| Formula | Symmetry | Case | Theory | Workfunction [eV] |
|---|---|---|---|---|
| (01-12)-oriented CuNiO3 surface | R-3, rhombohedral | - | r2SCAN | 6.10 |
| (001)-oriented C3Fe2V2 surface | C2/m, monoclinic | - | r2SCAN | 4.01 |
| (31-1)-oriented Au2PdV3 surface | C2/m, monoclinic | - | r2SCAN | 3.91 |
| (103)-oriented Al2GeMn2Ru surface | P4/mmm, tetragonal | - | r2SCAN | 4.39 |
| (130)-oriented CuMn2S3 surface | Ibam, orthorhombic | - | r2SCAN | 5.86 |
| (102)-oriented B2Fe5Si surface | I4/mcm, tetragonal | - | PBEsol | 4.89 |
| (10-12)-oriented Mn3Nb2Si surface | P63/mmc, hexagonal | - | r2SCAN | 3.77 |
| (10-17)-oriented C3Ti2W3 surface | R-3m, rhombohedral | - | r2SCAN | 4.01 |
| FeCoRuSi | F-43m | (110) surface | r²SCAN+rVV10 | 4.85 |
| (011)-oriented As2TiV surface | P21/m, monoclinic | - | PBEsol | 4.65 |
| Co3C (tricobalt carbide) | Pnma, orthorhombic | (001) slab | r2SCAN | 4.79 |
| (0001)-oriented B3Nb2S surface | P-3m1, trigonal | - | r2SCAN | 5.46 |
| (11-22)-oriented AlB2-type Ni2Th surface | - | no spin | r2SCAN | 3.33 |
| (101)-oriented B4Mn2Mo surface | Immm, orthorhombic | - | r2SCAN | 4.73 |
| Mn3Al | P63/mmc | (20-21) surface | r2SCAN | 4.34 |
| (3-2-12)-oriented Fe3Rh4 surface | R-3, rhombohedral | - | r2SCAN | 4.74 |
| (331)-oriented Ca2CrH6 surface | Fm-3m, cubic | - | r2SCAN | 2.22 |
| (121)-oriented Fe4HfSi2 surface | Pnnm, orthorhombic | - | r2SCAN | 4.37 |
| (11-20)-oriented AgAsMoS surface | P3m1, trigonal | - | r²SCAN+rVV10 | 4.69 |
| B2 AuZn | Pm-3m | (110) surface | r2SCAN | 4.84 |
| D03 Ta3W | Fm-3m | (110) surface | r2SCAN | 4.83 |
| Mn2CoAlC | P4/mmm | (111) surface | r2SCAN | 4.70 |
| (101)-oriented AlMnTh surface | Imma, orthorhombic | - | r2SCAN | 3.14 |
| (211)-oriented Ac2CoN2 surface | I4/mmm, tetragonal | - | PBEsol | 2.11 |
| MnB (manganese monoboride) | Cmcm, orthorhombic | (111) slab | r2SCAN | 4.84 |
| (01-15)-oriented Sb2Sr2Te3 surface | R-3m, rhombohedral | - | r²SCAN+rVV10 | 4.06 |
| Pt2In3Al2 | Immm | (101) surface | r2SCAN | 4.04 |
| (10-1)-oriented As17Fe7 surface | C2/m, monoclinic | - | r2SCAN | 4.94 |
| Pd3S2 | R32 | (10-14) surface | r2SCAN | 5.37 |
| Mn2Co3Ga | Cmmm | (110) surface | r2SCAN | 4.10 |
| (110)-oriented quaternary Heusler CoFeMnSi surface | - | - | r2SCAN | 4.86 |
| (112)-oriented Si2SmTc2 surface | I4/mmm, tetragonal | - | r2SCAN | 4.20 |